| compound | system | theory | remark | result |
|---|---|---|---|---|
| the aqueous cleavage of the Si-H bond of Si(SiH3)3-H (a cluster model of silicon) by OH⁻ | 3 further explicit waters, etchant at 1 mol/L, associative path | r2SCAN-D4/SMD//B3LYP-D4 | this method missed its lab check | ΔGRC relative to isolated reactants (T = 25 °C) 34.3 kJ mol⁻¹; G_rel of the 1st TS (forming Si–O bond, 25 °C, zero at separated reactants) 52.4 kJ mol⁻¹; G(adduct intermediate) − G(separated reactants) at 25 °C 39.5 kJ mol⁻¹; ΔG‡ of TS2 (Si–H scission with H transfer, 25 °C) measured from the separated reactants 64.7 kJ mol⁻¹; G_rel of the product complex (25 °C, reference: infinitely separated reactants) -55.0 kJ mol⁻¹ |
| splitting of the silicon–hydrogen bond of Si(OSiH3)3–H (a cluster mimicking the native oxide film on silicon) by OH⁻ in water | associative pathway, 3 additional explicit waters, etchant concentration 1 mol/L | PBE0-D3(BJ)/SMD//B3LYP-D4 | this method missed its lab check | ΔGRC relative to isolated reactants (T = 25 °C) 41.5 kJ mol⁻¹; G_rel of the Si–O bond-forming, H-transfer transition state TS1 (25 °C, zero at separated reactants) 46.2 kJ mol⁻¹; Gibbs energy change from the separated reactants to the first intermediate (adduct) at 25 °C 9.4 kJ mol⁻¹; G_rel(TS2) at 25 °C (Si–H bond rupture, isolated reactants = 0) 48.9 kJ mol⁻¹; ΔG(IM2) relative to isolated reactants (bond cleaved, new group on central atom, T = 25 °C) 22.3 kJ mol⁻¹; G(TS3, 2 H transfers) − ΣG(isolated reactants) at 25 °C 24.4 kJ mol⁻¹ |
| aqueous cleavage of the Hf-O bond of Hf(OH)3-OTi(OH)3 (a cluster model of doped or mixed HfO2) by OH⁻ | explicit solvation by 3 extra waters, 1 molar etchant, hydrolytic mechanism | PBE0-D3(BJ)/SMD//B3LYP-D4 | this method missed its lab check; includes the metal's uptake of water; the metal may hold too few waters; forms with a further bridge, which can be much lower, were left out | ΔGRC relative to isolated reactants (T = 25 °C) -79.0 kJ mol⁻¹; transition-state Gibbs energy with respect to the separated reactants (Hf–O scission, 25 °C) -14.9 kJ mol⁻¹; G_rel of the product complex (25 °C, reference: infinitely separated reactants) -42.8 kJ mol⁻¹ |
| the aqueous cleavage of the Si-N bond of SiH(OH)2-NHSiH3 (a cluster model of silicon nitride) by HF | 3 further explicit waters, etchant at 1 mol/L, associative path | ωB97M-V/SMD//B3LYP-D4 | this method missed its lab check | ΔGRC relative to isolated reactants (T = 25 °C) 23.2 kJ mol⁻¹; G_rel of the 1st TS (forming Si–F bond, 25 °C, zero at separated reactants) 47.4 kJ mol⁻¹; G(adduct intermediate) − G(separated reactants) at 25 °C -17.1 kJ mol⁻¹; G_rel(TS2) at 25 °C (Si–N bond rupture, isolated reactants = 0) -13.2 kJ mol⁻¹; G_rel of the product complex (25 °C, reference: infinitely separated reactants) -37.5 kJ mol⁻¹ |
| Si–Ge bond cleavage in SiH2(GeH3)-GeH3 (SiGe cluster model) by OH⁻ and N(CH3)4⁺ in aqueous solution | associative mechanism, 3 additional explicit waters, preformed etchant complex at 1 mol/L | ωB97M-V/SMD//B3LYP-D4 | this method missed its lab check | ΔGRC relative to isolated reactants (T = 25 °C) 24.4 kJ mol⁻¹; Gibbs energy change from the separated reactants to the first intermediate (adduct) at 25 °C 16.2 kJ mol⁻¹; ΔG(IM2) relative to isolated reactants (bond cleaved, new group on central atom, T = 25 °C) 8.5 kJ mol⁻¹; Gibbs free energy change at 25 °C from the isolated reactants to the third transition state (transfer of hydrogen) 17.7 kJ mol⁻¹; G_rel of the product complex (25 °C, reference: infinitely separated reactants) -59.6 kJ mol⁻¹ |
| aqueous cleavage of the Si-O bond of Si(OH)-O at a corner of the cube Si8O12, whose other corners bear H (a cluster model of SiO2) by HF2⁻ | associative pathway, 3 additional explicit waters, etchant concentration 1 mol/L | ωB97M-V/C-PCM//B3LYP-D4 | this method missed its lab check | ΔGRC relative to isolated reactants (T = 25 °C) 20.0 kJ mol⁻¹; G(adduct intermediate) − G(separated reactants) at 25 °C 14.1 kJ mol⁻¹; ΔG(separated reactants → TS2) for Si–O bond cleavage with transfer of hydrogen at 25 °C 54.7 kJ mol⁻¹; G_rel of the product complex (25 °C, reference: infinitely separated reactants) 16.9 kJ mol⁻¹ |
| the aqueous cleavage of the Ge-F bond of [GeF5-F]²⁻ by water (helped by HF) | 3 further explicit waters, etchant at 1 mol/L, dissociative path | ωB97M-V/C-PCM//B3LYP-D4 | this method missed its lab check; continuum solvation is poor at so high a charge | ΔGRC relative to isolated reactants (T = 25 °C) 10.4 kJ mol⁻¹; Gibbs energy of the first transition state relative to the separated reactants (Ge-F breaks and H transfer, 25 °C) 88.3 kJ/mol; Gibbs energy of the reaction intermediate referenced to the infinitely separated reactants (after bond scission, with no group in its place, 25 °C) 80.8 kJ mol⁻¹; G_rel of the product complex (25 °C, reference: infinitely separated reactants) 25.2 kJ mol⁻¹ |
| the aqueous cleavage of the Si-H bond of Si(OH)3-H by F⁻ | 3 further explicit waters, etchant at 1 mol/L, associative path | ωB97M-V/C-PCM//B3LYP-D4 | this method missed its lab check | ΔGRC relative to isolated reactants (T = 25 °C) 3.0 kJ mol⁻¹; G_rel of the 1st TS (forming Si–F bond, 25 °C, zero at separated reactants) 32.7 kJ mol⁻¹; Gibbs energy change from the separated reactants to the first intermediate (adduct) at 25 °C 21.7 kJ mol⁻¹; G_rel(TS2) at 25 °C (Si–H bond rupture, isolated reactants = 0) 67.7 kJ mol⁻¹; ΔG(IM2) relative to isolated reactants (bond cleaved, new group on central atom, T = 25 °C) 39.3 kJ mol⁻¹; G_rel of the product complex (25 °C, reference: infinitely separated reactants) -66.5 kJ mol⁻¹ |
| aqueous cleavage of the Sn-O bond of Sn(OH)3-OZn(OH)(H2O)2 (a cluster model of an oxide of In, Ga, Zn or Sn, such as IGZO or ITO) by OH⁻ | explicit solvation by 3 extra waters, 1 molar etchant, hydrolytic mechanism | ωB97M-V/SMD//B3LYP-D4 | this method missed its lab check; includes the metal's uptake of water; the metal may hold too few waters; forms with a further bridge, which can be much lower, were left out | ΔGRC relative to isolated reactants (T = 25 °C) -129.0 kJ mol⁻¹; transition-state Gibbs energy with respect to the separated reactants (Sn–O scission, 25 °C) -73.6 kJ mol⁻¹; G_rel of the product complex (25 °C, reference: infinitely separated reactants) -112.4 kJ mol⁻¹ |
| breaking of the Si-C bond by H2O attack on SiF3-CH3 (a molecular model of low-k organosilicate) in aqueous media | model with 3 extra explicit waters, reacting associatively in pure water | ωB97M-V/C-PCM//B3LYP-D4 | this method missed its lab check | ΔGRC relative to isolated reactants (T = 25 °C) 29.2 kJ mol⁻¹; G_rel of the 1st TS (forming Si–O bond, 25 °C, zero at separated reactants) 36.9 kJ mol⁻¹; G(adduct intermediate) − G(separated reactants) at 25 °C 32.8 kJ mol⁻¹; G_rel of TS2 (Si–C scission + 2 H transfers, 25 °C, zero at isolated reactants) 161.5 kJ mol⁻¹; G_rel of the product complex (25 °C, reference: infinitely separated reactants) -43.0 kJ mol⁻¹ |
| rupture of the Ge–H bond in GeH(GeH3)2-H (a cluster representing germanium) on reaction with OH⁻ in aqueous medium | no further explicit waters, etchant at 1 mol/L, direct path with no adduct | DLPNO-CCSD(T)/CBS//B3LYP-D4 plus ωB97M-V/SMD solvation | this method missed its lab check; with so few waters the separated reactants lie too high, so the etchant seems too reactive | ΔGRC relative to isolated reactants (T = 25 °C) 15.0 kJ mol⁻¹; relative Gibbs energy ΔG of the intermediate (bond cleaved, incoming group bound to the central atom, 25 °C, separated reactants as zero) 80.0 kJ mol⁻¹; G(TS2) − G(separated reactants) for H transfer at 25 °C 81.1 kJ mol⁻¹; G_rel of the product complex (25 °C, reference: infinitely separated reactants) 5.8 kJ mol⁻¹ |
| attack of water that breaks the Si–Si bond of the SiGe cluster model Si(GeH3)(SiH3)(OH)-SiH3 in the aqueous phase | in neat water with 3 additional explicit waters, direct route without adduct formation | r2SCAN-D4/SMD//B3LYP-D4 | this method missed its lab check | ΔGRC relative to isolated reactants (T = 25 °C) 7.6 kJ mol⁻¹; G_rel of TS1 (Si-O formation, Si-Si scission, H transfer, T = 25 °C, isolated reactants as zero) 107.3 kJ mol⁻¹; relative Gibbs energy ΔG of the intermediate (bond cleaved, incoming group bound to the central atom, 25 °C, separated reactants as zero) 86.4 kJ mol⁻¹; G(TS2) − G(separated reactants) for H transfer at 25 °C 80.7 kJ mol⁻¹; G_rel of the product complex (25 °C, reference: infinitely separated reactants) -66.7 kJ mol⁻¹ |
| reaction of H2SO4 with In(OH)2(H2O)–OIn(OH)2(H2O) (model compound for In2O3) that cleaves the In–O linkage in aqueous solution | 1 M pre-complexed etchant, +3 explicit H2O, new metal-ligand bond forms first | r2SCAN-D4/SMD//B3LYP-D4 | this method missed its lab check; includes the metal's uptake of water; the metal may hold too few waters; forms with a further bridge, which can be much lower, were left out | ΔGRC relative to isolated reactants (T = 25 °C) -127.5 kJ mol⁻¹; G_rel of the 1st TS (forming In–O bond, 25 °C, zero at separated reactants) -115.8 kJ mol⁻¹; G(first intermediate) − G(separated reactants) at 25 °C (intermediate with the bond intact and a new non-water group on the metal) -159.1 kJ mol⁻¹; ΔG(TS2, 2 H transfers) vs. separated reactants at 25 °C -127.2 kJ mol⁻¹; G_rel of intermediate 2 after coordination of a new non-water ligand to the metal and before bond cleavage (25 °C, reference: separated reactants) -124.4 kJ mol⁻¹; ΔG‡ for In-O bond cleavage via TS3 measured from the separated reactants at 25 °C -104.6 kJ mol⁻¹ |
| aqueous-phase Si–O bond scission by H3PO4 in the Si model cluster SiH(SiH3)2-OH | 1 M etchant, +3 explicit H2O, direct reaction, no adduct formed | ωB97M-V/C-PCM//B3LYP-D4 | this method missed its lab check | ΔGRC relative to isolated reactants (T = 25 °C) 30.8 kJ mol⁻¹; ΔG(separated reactants → TS, 25 °C) for concerted Si–O bond formation and cleavage with 3 H transfers 61.9 kJ mol⁻¹; G_rel of the product complex (25 °C, reference: infinitely separated reactants) 5.0 kJ mol⁻¹ |
| HF-aided reaction of liquid water with SiH(SiH3)2-F (a cluster model of silicon after a halogen etch) that breaks the Si-F bond | 1 M etchant, +3 explicit H2O, direct reaction, no adduct formed | ωB97M-V/SMD//B3LYP-D4 | this method missed its lab check | ΔGRC relative to isolated reactants (T = 25 °C) 26.7 kJ mol⁻¹; ΔG(25 °C) for separated reactants → TS (Si–F cleavage with Si–O formation and 5 H transfers) 67.2 kJ mol⁻¹; G_rel of the product complex (25 °C, reference: infinitely separated reactants) 49.7 kJ mol⁻¹ |
| wet-etch step in which aqueous OH⁻ breaks the Si-Ge bond of the SiGe cluster model SiH2F-GeH3 | associative pathway, 3 additional explicit waters, etchant concentration 1 mol/L | PBE0-D3(BJ)/SMD//B3LYP-D4 | this method missed its lab check | ΔGRC relative to isolated reactants (T = 25 °C) 34.3 kJ mol⁻¹; Gibbs energy change from the separated reactants to the first intermediate (adduct) at 25 °C -15.1 kJ mol⁻¹; G_rel(TS2) at 25 °C (Si–Ge bond rupture, isolated reactants = 0) -12.6 kJ mol⁻¹; ΔG(IM2) relative to isolated reactants (bond cleaved, new group on central atom, T = 25 °C) -24.7 kJ mol⁻¹; Gibbs free energy change at 25 °C from the isolated reactants to the third transition state (transfer of hydrogen) -22.5 kJ mol⁻¹; G_rel of the product complex (25 °C, reference: infinitely separated reactants) -88.9 kJ mol⁻¹ |